Within r2SCAN shifted to the HSE06 gap, rhombohedral V2SrTl2O7 in R32, #155 is found to have an ordinary index no at 589 nm (E ⊥ c) of 2.20 and a RI at 589 nm (along c) of 2.01.
Within r2SCAN shifted to the HSE06 gap, trigonal IrRbIO6 in P312, #149 is found to have an ordinary index no at 589 nm (E ⊥ c) of 2.12 and a RI at 589 nm (along c) of 1.87.
K4Na2TeO6 in P21/c was studied in r2SCAN shifted to the HSE06 gap, where its refractive index at 589 nm nearly normal to the ab plane equals 1.70, its real part of the refractive index for E ∥ b at 589 nm equals 1.71 and its RI at 589 nm (vibration direction 4° from a) equals 1.72.
tetragonal Cr2ScLiO8 in I-4m2, #119 was studied in r2SCAN shifted to the HSE06 gap, where its ordinary index no at 589 nm (E ⊥ c) equals 2.32 and its RI at 589 nm (along c) equals 2.46.
orthorhombic PtRb2FrO2 in Pnnm, #58 was studied in r2SCAN+rVV10 shifted to the HSE06 gap, where its real part of the refractive index for E ∥ a at 589 nm equals 1.89, its real part of the refractive index for E ∥ b at 589 nm equals 2.01 and its RI at 589 nm (along c) equals 1.87.
monoclinic ScCuSeS in C2/m, #12 was studied in r2SCAN shifted to the HSE06 gap, where its refractive index (589 nm, 9° from c) equals 3.47, its real part of the refractive index for E ∥ b at 589 nm equals 3.58 and its index of refraction at 589 nm approximately perpendicular to the bc-plane equals 3.72.
Within r2SCAN shifted to the HSE06 gap, Rb3SrPu2O9 in Cm is found to have a RI at 589 nm (vibration direction 29° from a) of 2.18, a real part of the refractive index for E ∥ b at 589 nm of 2.25 and a refractive index (589 nm, 29° from c) of 2.25.
triclinic CuSbS2 (copper antimony disulfide) in P-1, #2 was studied in r2SCAN+rVV10 shifted to the HSE06 gap, where its principal refractive index at 589 nm (43° from b) equals 3.17, its RI at 589 nm (vibration direction 47° from a) equals 3.77 and its refractive index (589 nm, 31° from c) equals 5.15.
Within r2SCAN+rVV10 shifted to the HSE06 gap, monoclinic ordered LiTlSe1.5S0.5 in C2, #5 is found to have a RI at 589 nm (vibration direction 6° from a) of 3.04, a real part of the refractive index for E ∥ b at 589 nm of 3.09 and a refractive index at 589 nm nearly normal to the ab plane of 3.13.
rhombohedral Sc3Tl2CsF12 in R-3m, #166 was studied in r2SCAN shifted to the HSE06 gap, where its ordinary index no at 589 nm (E ⊥ c) equals 1.57 and its RI at 589 nm (along c) equals 1.60.
monoclinic ZnH2Se2O6 in P21/c, #14 was studied in r2SCAN shifted to the HSE06 gap, where its real part of the refractive index for E ∥ b at 589 nm equals 1.77, its RI at 589 nm (vibration direction 23° from a) equals 1.86 and its refractive index (589 nm, 54° from c) equals 1.87.
tetragonal TaPaRb2O6 in P4mm, #99 was studied in r2SCAN shifted to the HSE06 gap, where its ordinary index no at 589 nm (E ⊥ c) equals 2.02 and its RI at 589 nm (along c) equals 2.00.